Q: What does PBEsol give for CoIrRu2CuAl5 [Pm, #6]?
A: The mean distance from the Ru site to its 8 nearest neighbours is 2.543 Å.

Task: estimate the PBEsol result for Cr3RuAs4 [P2/m, #10].
Answer: mean distance from the Ru site to its 8 nearest neighbours 2.564 Å